DFT-PBEsol gives the point defect Si_Ge in ZnAg2Li4Ge [R3m, No. 160] (1 in 4) a density of states within about 0.4 eV of the Fermi level of 0.271 states/eV per atom. DFT (LDA) gives the point defect V_Si^{0} (site 3 of 4) in GeSi4C4Sn [P3m1, No. 156] (30-atom cell) a density of states within about 0.4 eV of the Fermi level of 0.235 states/eV per atom. DFT-r2SCAN predicts that Au4Ti [I4/m, No. 87] (remark: doubtful) has a density of states within about 0.4 eV of the Fermi level of 0.483 states/eV per atom. DFT-PBEsol gives Sn2Mn3V2Ta [Amm2, No. 38] a density of states within about 0.4 eV of the Fermi level of 0.961 states/eV per atom, a spin polarisation near the Fermi level of 9.65 %, a largest spin moment on one atom of 1.783 μB and an energy of mixing from V3Mn3Sn2 and Ta3Mn3Sn2 in the P-6m2 structure of -0.084 meV/atom. AM05 gives the point defect V_Zr^{0} in ordered Hf0.6Zr0.4N [R-3m, No. 166] (30-atom cell) a density of states within about 0.4 eV of the Fermi level of 0.254 states/eV per atom. DFT-PBEsol gives a substitutional vanadium impurity at the Hf site in cubic Laves phase W2Hf (1 in 8) a density of states within about 0.4 eV of the Fermi level of 0.466 states/eV per atom. rev-vdW-DF2 predicts that Sb substituting for Ta in TaWS2Se2 [P3m1] (1 in 4) has a density of states within about 0.4 eV of the Fermi level of 0.241 states/eV per atom. DFT (LDA) gives the point defect Se_Te^{0} (site 2 of 2) in Hf2SSeTe2 [Cm, No. 8] (36-atom cell) a density of states within about 0.4 eV of the Fermi level of 0.184 states/eV per atom. DFT-PBE predicts that the point defect H_i^{0} in VTiI6 [P-31m, No. 162] (24-atom cell) has a density of states within about 0.4 eV of the Fermi level of 0.604 states/eV per atom, a spin polarisation near the Fermi level of 62.07 %, a net spin moment of the cell of 7.841 μB and a largest spin moment on one atom of 1.437 μB. GFN1-xTB (tight binding) predicts that As substituting for S (site 3 of 4) in NbW3S8 [Pmm2] (1 in 16) has a density of states within about 0.4 eV of the Fermi level of 0.376 states/eV per atom. SCAN gives In5Ag4AuSn2 [Cm, No. 8] a density of states within about 0.4 eV of the Fermi level of 0.387 states/eV per atom. DFT-PBEsol predicts that the point defect B_N (next to 1 Hf, 1 Ti and 4 Zr) in Ti2Zr2HfN5 [Cm, No. 8] (1 in 15) has a density of states within about 0.4 eV of the Fermi level of 0.361 states/eV per atom.